r2SCAN gives a neutral Rh vacancy in BaRh2B2 (I4/mmm) (25-atom cell, from the pure elements) a formation energy of 3.91 eV.